{"formula": "one added water molecule (whole or as two hydroxyls) in amorphous In-Zn oxide (In:Zn = 1:2)", "case": "Fermi level at the conduction band minimum, against water vapour", "xc": "HSE06", "remark": "a learned potential made the glass; not checked against measurements, and a related check on crystals missed; without dispersion", "standard deviation over sites beside voids of the formation energy (charge 0, as two hydroxyls) [eV]": 0.35, "standard deviation over sites beside voids of the formation energy (charge 0, as a whole molecule) [eV]": 0.27}
{"formula": "bare TiN(100)", "case": "HfI4 adsorbed, 1.16 nm² cell", "xc": "r²SCAN+rVV10", "difference in cell dipole moment, after minus before adsorption (positive if its positive end points outward) [e Å]": -0.73, "ΔΦ [eV]": 1.09, "ZPE correction to the adsorption energy [eV]": 0.03, "entropy of adsorption in the harmonic approximation at 250 °C and 1 bar [J/(mol K)]": -206}
{"formula": "4H-silicon carbide", "case": "V_C, 4H polytype, quasicubic carbon site, +2 charge state, defect density 1 × 10²⁰ cm⁻³, without phonon-electron scattering", "xc": "PBEsol (partly with r²SCAN force constants) + T-matrix and Boltzmann transport", "remark": "the same calculation in r2SCAN missed its lab check on dopants that give free carriers; the defect's scattering is probably a little low; from a small supercell, whose images affect the defect strongly; a lower structure may have been missed; this charge state may not be the stable one", "in-plane (⊥ c) lattice thermal conductivity at 300 K [W m⁻¹ K⁻¹]": 177, "κL ∥ c at 300 K [W m⁻¹ K⁻¹]": 159}
{"formula": "beta-Si3N4", "sg": "P63/m", "case": "Mg on Si's site, charge -1, spin 1/2, about Cs symmetry, nucleus: Mg with 4 N at 1.93 to 2.01 Å, part of the defect, 2.01 Å from the atom with the most spin", "xc": "r²SCAN on HSE06 geometries", "²⁵Mg quadrupolar coupling constant CQ [MHz]": 8.30, "integrated spin magnetization in the atom's Voronoi volume [electrons]": -0.002}
{"formula": "MoSi₂ (C11b) (211) twin boundary with Mo on Si sites", "case": "lowest-energy configuration, 0.85 nm² per antisite atom", "xc": "r2SCAN", "nearest-neighbor Mo-Si distance from the antisite atom [Å]": 2.61, "nearest-neighbour Mo-Mo distance of the antisite atom [Å]": 2.64, "net Bader charge of the antisite Mo [e]": 0.43, "Mo antisite Hirshfeld magnetic moment [μB]": 0.00, "atomic volume of the Mo antisite from Voronoi tessellation [Å^3]": 15.3}
{"formula": "non-polar orthorhombic (Pbcn) HfO2 with Zr on 50% of the cation sites, with the dopants filling adjacent cation planes in turn, normal to the polar phase's c axis", "case": "unstrained Hf₁₆Zr₁₆O₆₄ supercell", "xc": "LDA", "remark": "not checked against measurements", "energy relative to the polar o-phase (Pca2_1) [meV per formula unit]": 143.3}
{"formula": "reaction cyclo[CCHCHCHCH]* → CHCHCHCHC* on Ni/Si-terminated NiSi(010) (axes b < a < c)", "xc": "rev-vdW-DF2", "d(C–C) at the saddle point for the bond being cleaved [Å]": 2.04, "imaginary frequency of the transition state (magnitude, rigid slab) [cm^-1]": 362, "net adsorbate charge at the transition state from Bader analysis [e]": -2.15, "change in forward activation energy on including zero-point energy [eV]": -0.08}
{"formula": "GeBrI₂⁺ formation from gas-phase GeBrI₃ (e⁻ + GeBrI₃ → GeBrI₂⁺ + I + 2e⁻)", "xc": "r²SCAN-D4//ωB97X-D3(BJ)", "remark": "not checked against measurements", "Eth (thermochemical, 0 K) [eV]": 10.04}
{"formula": "scandium trialuminide (Al₃Sc)", "sg": "Pm3̄m, No. 221", "case": "Al vacancy migration, self-diffusion, μ limits set by elemental reference phases or by vacancy formation energy reaching zero, no competing compounds included", "xc": "optB86b-vdW on r²SCAN geometries", "remark": "the same calculation in r2SCAN missed its lab check; diffusion in real samples may be far faster", "activation energy for diffusion including vacancy formation in the aluminum-rich limit [eV]": 2.38, "activation energy for diffusion including vacancy formation in the scandium-rich limit [eV]": 1.74}
{"formula": "GeH₂(NH₂)⁺ + NH₂ + 2e⁻ channel in electron ionization of gas-phase GeH₂(NH₂)₂", "xc": "ωB97M-V//ωB97X-D3(BJ)", "remark": "not checked against measurements", "Eth (thermochemical, 0 K) [eV]": 10.38}
{"formula": "H_fcc/Ru(0001) at θ_H = 1", "case": "surface Ru atom (bonded to 2 H and 9 Ru; level with the adsorbate-free surface's top heavy atom; one of 2 alike) beside reacted NH2 (turned into NH3 (with H from the slab, on Ru)), adsorbed at an areal density of 0.99/nm²", "xc": "r²SCAN on r²SCAN+rVV10 geometries", "remark": "other products may be lower", "Bader charge on Ru in the ground state [e]": 0.11, "net Bader charge of the core-ionized ruthenium atom, core-hole charge included [e]": -0.20}
{"formula": "clean Cu(111) surface", "case": "full inhibitor layer of trimethylamine (bound by NMe3 → C3H8N* + ½ H2), A = 1.48 nm², θ = 2.7 molecules nm⁻²", "xc": "RPBE//r²SCAN+rVV10", "remark": "r2SCAN+rVV10 missed its lab check on layers' densities and losses; the full layer is unfavourable at 200 °C and 100 Pa; this layer may not form", "layer-averaged reaction energy per molecule [eV]": 1.54, "reaction energy of putting back the most weakly held molecule [eV]": 1.77}
{"formula": "Mo(cyclo[CCHCHCHCH])(CH2CHCH2)(CO)2 adsorbed on Mo(111)", "xc": "rev-vdW-DF2", "remark": "some starts fell apart, so it may be short-lived", "shortest molybdenum-molybdenum bond from adsorbate to surface [Å]": 2.57, "smallest bond length between C of the adsorbate and Mo of the surface [Å]": 2.13, "smallest bond length between O of the adsorbate and Mo of the surface [Å]": 2.07, "longest intra-adsorbate Mo-C bond length [Å]": 2.53, "max. C-C bond length (adsorbate) [Å]": 1.51, "longest intra-adsorbate C-O bond length [Å]": 1.38}
{"formula": "4-layer WSe₂ slab with an AbA-CaC-AcA-CbC stacking sequence", "case": "bottom-up stacking notation, uppercase anions", "xc": "optB86b-vdW", "remark": "not checked against measurements", "theoretical bandgap [eV]": 1.11}
{"formula": "clean Rh(111) surface", "case": "surface Rh atom (bonded to 9 Rh, and to Cl of the adsorbate; 0.1 Å above the adsorbate-free surface's top heavy atom) beside intact adsorbed HfCl4, adsorbed at an areal density of 1.01/nm²", "xc": "r²SCAN on r²SCAN+rVV10 geometries", "Bader charge on Rh in the ground state [e]": 0.07, "net Bader charge of the core-ionized rhodium atom, core-hole charge included [e]": -0.05}
{"formula": "quartz (silica)", "sg": "P3₂21, No. 154", "case": "As–F defect pair (As(Si)–Fᵢ), +1 charge state, S = 1/2, symmetry close to C1", "xc": "r²SCAN on HSE06 geometries", "N↑ − N↓ summed over all As atoms [electrons]": 0.00, "N↑ − N↓ summed over all F atoms [electrons]": 0.50, "N↑ − N↓ summed over all O atoms [electrons]": 0.51, "N↑ − N↓ summed over all Si atoms [electrons]": -0.01}
{"formula": "first intermediate in the aqueous cleavage of the Si-N bond of SiH(NH2)2-NHSiH3 (a cluster model of hydrogen-rich nitride or polysilazane) by HF2⁻", "case": "3 further explicit waters, etchant at 1 mol/L, associative path; at this point: adduct", "xc": "B3LYP-D4/C-PCM", "Si–N_LG distance (LG: leaving group) [Å]": 1.738, "silicon–fluorine distance in the new bond [Å]": 1.735, "new bond–leaving group bond angle [degrees]": 91}
{"formula": "TaZn2", "sg": "P63/mmc", "case": "r2SCAN structure", "xc": "r²SCAN + Boltzmann transport with a constant mean free path", "remark": "not checked against measurements", "transverse Lorentz-force magnetoresistance Δρ/ρ (mean over three axes, B × MFP = 100 T nm) [%]": 1.6, "transverse Lorentz-force magnetoresistance Δρ/ρ (mean over three axes, B × MFP = 1000 T nm) [%]": 54, "orbital Δρ/ρ (B ∥ I, three-axis average, Bℓ = 100 T nm) [%]": 0.58, "orbital Δρ/ρ (B ∥ I, three-axis average, Bℓ = 1000 T nm) [%]": 13}
{"formula": "amorphous InGaZnO4 of low density (5.24 g/cm³)", "case": "Ga atom (bonded to 5 O; to 4 O without the defect; 3.95 Å from the defect) at an O vacancy holding two H (charge 0; as two H on metals; the missing O was bonded to 1 In, 1 Ga and 1 Zn; nearest metals Ga at 1.7 Å, Zn at 1.8 Å, In at 2.7 Å, Zn at 2.8 Å and In at 3.5 Å)", "xc": "r2SCAN", "remark": "such values missed their lab check; a learned potential made the glass", "C_Q(⁷¹Ga) [MHz]": -24.2, "EFG tensor asymmetry": 0.61}
{"formula": "CrB-type ScSi", "sg": "Cmcm", "xc": "r²SCAN + SOC", "remark": "not checked against measurements", "SF, summed over both spins [Å⁻²]": 20.5, "Fermi velocity averaged over the Fermi surface [×10⁵ m/s]": 4.92, "density of states at the Fermi level [states/(eV atom)]": 0.490}
{"formula": "isolated Al atom on substrate-free 1H-MoS₂ single layer with two side-by-side through-thickness S divacancies", "case": "at its most stable site", "xc": "r²SCAN+rVV10", "out-of-plane distance from the center plane of the sheet [Å]": 0.71, "QB(Al) [e]": 1.59, "μ_Al (Hirshfeld) [μB]": 0.01, "net spin moment [μB]": 1, "d_min(Al–S) [Å]": 2.22, "d_min(Al–Mo) [Å]": 2.52}
{"formula": "hydrogenated amorphous silicon carbide (SiC:H) with 42% H (modelled as Si40C44H60)", "case": "one CO2 molecule, at one cell's bottleneck, centred 1.45 Å from the nearest atom of the undisturbed glass, closest contact O to H 2.07 Å, at the transition state", "xc": "r²SCAN+rVV10", "remark": "the glass is a bond-switching model; for the intact gas, which may also react with the glass; the barrier is only a lower bound for its path", "harmonic vibrational frequency of the guest's 7th highest mode with the glass atoms frozen [cm^-1]": 170, "harmonic vibrational frequency of the guest's 8th highest mode with the glass atoms frozen [cm^-1]": 120}
{"formula": "gaseous ReO2(OH)", "case": "name: hydroxodioxorhenium", "xc": "binary-encounter-Bethe (BEB) theory on Hartree-Fock orbitals with an ωB97M-V threshold", "remark": "not checked against measurements; Hartree-Fock's electronic state may differ from DFT's", "electron-impact TICS at 10 eV [Å²]": 0.0248, "electron-impact TICS at 12 eV [Å²]": 0.262, "electron-impact TICS at 15 eV [Å²]": 0.698, "electron-impact TICS at 20 eV [Å²]": 2.19, "electron-impact TICS at 30 eV [Å²]": 4.79, "electron-impact TICS at 50 eV [Å²]": 7.25}
{"formula": "gas-phase reaction Mo(cyclo[CH2CHCHCHCHCHCH])(CO)2 + SiH3OH → MoH(cyclo[CH2CHCHCHCHCHCH])(OSiH3)(CO)2", "case": "second reactant: a molecular model of a lone silanol, in its smallest model; surface modeled: silica", "xc": "transition-state theory with Eckart tunneling on ωB97M-V//ωB97X-D3(BJ)", "remark": "not checked against measurements", "log10 of the fraction of collisions leading to reaction at 100 °C (high-pressure limit)": -6.6, "log10 of the fraction of collisions leading to reaction at 200 °C (high-pressure limit)": -6.5, "log10 of the fraction of collisions leading to reaction at 300 °C (high-pressure limit)": -6.4, "log10 of the fraction of collisions leading to reaction at 400 °C (high-pressure limit)": -6.3}